Computed values

Task: estimate the r2SCAN+rVV10 result for BiY₆Sb₃Se₂ in C2/m.
Answer: unscreened free-carrier plasma energy ħω_p 3.85 eV, minimum principal-axis bare plasma energy ħω_p,min 3.77 eV, lowest volume plasmon energy E_p 15.35 eV, total solar absorptance of an opaque surface 62 %, visible light transmission (VLT) through a 10 nm film 43 % and spectral extent of optical hyperbolicity 0.00 eV

Task: estimate the DFT-r2SCAN result for Zn₅Ir₆Nb in Cmmm.
Answer: unscreened free-carrier plasma energy ħω_p 5.23 eV, minimum principal-axis bare plasma energy ħω_p,min 4.95 eV, lowest volume plasmon energy E_p 19.74 eV, total solar absorptance of an opaque surface 44 %, visible light transmission (VLT) through a 10 nm film 22 % and spectral extent of optical hyperbolicity 0.00 eV

Q: What does DFT-r2SCAN give for CoTaTi in Fmmm?
A: The unscreened free-carrier plasma energy ħω_p is 2.85 eV, the minimum principal-axis bare plasma energy ħω_p,min is 2.68 eV, the lowest volume plasmon energy E_p is 19.22 eV, the LSPR quality factor −ε′/ε″ (λ = 633 nm) is 0.06, the total solar absorptance of an opaque surface is 37 % and the visible light transmission (VLT) through a 10 nm film is 17 %.

Q: What does DFT-r2SCAN give for VNi4Pt3 in I4/mmm?
A: The unscreened free-carrier plasma energy ħω_p is 4.05 eV, the minimum principal-axis bare plasma energy ħω_p,min is 3.41 eV, the lowest volume plasmon energy E_p is 23.02 eV, the LSPR quality factor −ε′/ε″ (λ = 633 nm) is 0.51, the total solar absorptance of an opaque surface is 27 % and the visible light transmission (VLT) through a 10 nm film is 14 %.

Task: estimate the DFT-r2SCAN result for Zr6RuSb2 in P-62m.
Answer: unscreened free-carrier plasma energy ħω_p 3.01 eV, minimum principal-axis bare plasma energy ħω_p,min 2.01 eV, lowest volume plasmon energy E_p 17.19 eV, total solar absorptance of an opaque surface 44 %, visible light transmission (VLT) through a 10 nm film 24 % and spectral extent of optical hyperbolicity 0.00 eV

Q: What does DFT-r2SCAN give for Ta4GaP in P4/mcc?
A: The unscreened free-carrier plasma energy ħω_p is 2.65 eV, the lowest volume plasmon energy E_p is 20.89 eV, the total solar absorptance of an opaque surface is 43 %, the visible light transmission (VLT) through a 10 nm film is 18 %, the spectral extent of optical hyperbolicity is 0.00 eV and the mean imaginary part of the interband dielectric function from 800 to 2500 nm is 38.

Task: estimate the DFT-r2SCAN result for IrNiCaP₂ in I4̄m2.
Answer: unscreened free-carrier plasma energy ħω_p 3.45 eV, minimum principal-axis bare plasma energy ħω_p,min 3.03 eV, lowest volume plasmon energy E_p 17.46 eV, total solar absorptance of an opaque surface 48 %, visible light transmission (VLT) through a 10 nm film 33 % and spectral extent of optical hyperbolicity 0.00 eV

Q: What does DFT-r2SCAN give for CaPtIn in Pnma?
A: The unscreened free-carrier plasma energy ħω_p is 4.41 eV, the minimum principal-axis bare plasma energy ħω_p,min is 3.99 eV, the lowest volume plasmon energy E_p is 11.15 eV, the LSPR quality factor −ε′/ε″ (λ = 633 nm) is 0.30, the total solar absorptance of an opaque surface is 40 % and the visible light transmission (VLT) through a 10 nm film is 36 %.

Q: What does DFT-r2SCAN give for HfPtCu in I4mm?
A: The unscreened free-carrier plasma energy ħω_p is 4.50 eV, the minimum principal-axis bare plasma energy ħω_p,min is 4.06 eV, the lowest volume plasmon energy E_p is 11.96 eV, the onset of interband transitions is 0.67 eV, the total solar absorptance of an opaque surface is 54 % and the visible light transmission (VLT) through a 10 nm film is 29 %.

Q: What does DFT-r2SCAN give for PdCa₂ in P6̄2m?
A: The unscreened free-carrier plasma energy ħω_p is 2.74 eV, the lowest volume plasmon energy E_p is 9.16 eV, the LSPR quality factor −ε′/ε″ (λ = 633 nm) is 0.74, the total solar absorptance of an opaque surface is 38 %, the visible light transmission (VLT) through a 10 nm film is 45 % and the spectral extent of optical hyperbolicity is 0.00 eV.

Task: estimate the DFT-r2SCAN result for InTa₄C₂As in P6̄m2.
Answer: unscreened free-carrier plasma energy ħω_p 4.52 eV, minimum principal-axis bare plasma energy ħω_p,min 2.73 eV, lowest volume plasmon energy E_p 21.00 eV, total solar absorptance of an opaque surface 45 %, visible light transmission (VLT) through a 10 nm film 24 % and spectral extent of optical hyperbolicity 0.00 eV

Q: What does DFT-r2SCAN give for SnGaPd₆ in P4/mmm?
A: The unscreened free-carrier plasma energy ħω_p is 4.16 eV, the minimum principal-axis bare plasma energy ħω_p,min is 4.09 eV, the LSPR quality factor −ε′/ε″ (λ = 633 nm) is 0.16, the total solar absorptance of an opaque surface is 38 %, the visible light transmission (VLT) through a 10 nm film is 15 % and the spectral extent of optical hyperbolicity is 0.00 eV.

Q: What does DFT-r2SCAN give for Os₂Ca₂Ge₂C in C2/m?
A: The unscreened free-carrier plasma energy ħω_p is 3.42 eV, the minimum principal-axis bare plasma energy ħω_p,min is 1.99 eV, the lowest volume plasmon energy E_p is 16.61 eV, the total solar absorptance of an opaque surface is 55 %, the visible light transmission (VLT) through a 10 nm film is 35 % and the spectral extent of optical hyperbolicity is 0.00 eV.

Q: What does DFT-r2SCAN give for MnCo2As in Fm-3m?
A: The unscreened free-carrier plasma energy ħω_p is 4.95 eV, the lowest volume plasmon energy E_p is 21.48 eV, the total solar absorptance of an opaque surface is 51 %, the visible light transmission (VLT) through a 10 nm film is 22 % and the mean imaginary part of the interband dielectric function from 800 to 2500 nm is 6.7.

Q: What does DFT-r2SCAN give for Al₃NiY in Pnma?
A: The unscreened free-carrier plasma energy ħω_p is 3.64 eV, the minimum principal-axis bare plasma energy ħω_p,min is 2.39 eV, the lowest volume plasmon energy E_p is 15.37 eV, the LSPR quality factor −ε′/ε″ (λ = 633 nm) is 0.01, the total solar absorptance of an opaque surface is 44 % and the visible light transmission (VLT) through a 10 nm film is 25 %.

Q: What does DFT-r2SCAN give for Sc2Zn16Si in R3m?
A: The unscreened free-carrier plasma energy ħω_p is 4.04 eV, the minimum principal-axis bare plasma energy ħω_p,min is 3.78 eV, the lowest volume plasmon energy E_p is 13.13 eV, the total solar absorptance of an opaque surface is 36 %, the visible light transmission (VLT) through a 10 nm film is 13 % and the spectral extent of optical hyperbolicity is 0.00 eV.

Task: estimate the DFT-r2SCAN result for GaAu₃Ca₄ in Pmm2.
Answer: unscreened free-carrier plasma energy ħω_p 3.58 eV, minimum principal-axis bare plasma energy ħω_p,min 2.81 eV, lowest volume plasmon energy E_p 10.76 eV, LSPR quality factor −ε′/ε″ (λ = 633 nm) 0.98, total solar absorptance of an opaque surface 36 % and visible light transmission (VLT) through a 10 nm film 50 %

Task: estimate the DFT-r2SCAN result for Sr2Zn3AlSi4 in P-4m2.
Answer: unscreened free-carrier plasma energy ħω_p 4.82 eV, minimum principal-axis bare plasma energy ħω_p,min 1.11 eV, lowest volume plasmon energy E_p 13.85 eV, total solar absorptance of an opaque surface 45 %, visible light transmission (VLT) through a 10 nm film 23 % and spectral extent of optical hyperbolicity 0.58 eV

Task: estimate the DFT-r2SCAN result for Sn₄CuIr₃Sr₂ in P4̄m2.
Answer: unscreened free-carrier plasma energy ħω_p 3.86 eV, minimum principal-axis bare plasma energy ħω_p,min 2.37 eV, lowest volume plasmon energy E_p 12.88 eV, LSPR quality factor −ε′/ε″ (λ = 633 nm) 0.52, total solar absorptance of an opaque surface 37 % and visible light transmission (VLT) through a 10 nm film 37 %

Q: What does DFT-r2SCAN give for Al₄PdIrBa₂ in Amm2?
A: The unscreened free-carrier plasma energy ħω_p is 3.49 eV, the minimum principal-axis bare plasma energy ħω_p,min is 2.47 eV, the lowest volume plasmon energy E_p is 11.65 eV, the LSPR quality factor −ε′/ε″ (λ = 633 nm) is 0.35, the total solar absorptance of an opaque surface is 44 % and the visible light transmission (VLT) through a 10 nm film is 46 %.

Q: What does DFT-r2SCAN give for Al₃NbTi₂ in Cmmm?
A: The unscreened free-carrier plasma energy ħω_p is 4.83 eV, the minimum principal-axis bare plasma energy ħω_p,min is 4.57 eV, the lowest volume plasmon energy E_p is 16.33 eV, the total solar absorptance of an opaque surface is 42 %, the visible light transmission (VLT) through a 10 nm film is 26 % and the spectral extent of optical hyperbolicity is 0.00 eV.

Task: estimate the DFT-r2SCAN result for GaMnHf₂ in P4/mmm.
Answer: unscreened free-carrier plasma energy ħω_p 2.80 eV, minimum principal-axis bare plasma energy ħω_p,min 2.72 eV, lowest volume plasmon energy E_p 15.70 eV, total solar absorptance of an opaque surface 47 %, visible light transmission (VLT) through a 10 nm film 14 % and spectral extent of optical hyperbolicity 0.00 eV

Q: What does DFT-r2SCAN give for half-Heusler BiCuMg?
A: The unscreened free-carrier plasma energy ħω_p is 3.31 eV, the lowest volume plasmon energy E_p is 13.58 eV, the total solar absorptance of an opaque surface is 50 %, the visible light transmission (VLT) through a 10 nm film is 21 % and the mean imaginary part of the interband dielectric function from 800 to 2500 nm is 10.

Q: What does DFT-r2SCAN give for Ca3IrCu in Pmmn?
A: The unscreened free-carrier plasma energy ħω_p is 2.95 eV, the minimum principal-axis bare plasma energy ħω_p,min is 2.41 eV, the lowest volume plasmon energy E_p is 9.97 eV, the LSPR quality factor −ε′/ε″ (λ = 633 nm) is 0.09, the total solar absorptance of an opaque surface is 46 % and the visible light transmission (VLT) through a 10 nm film is 37 %.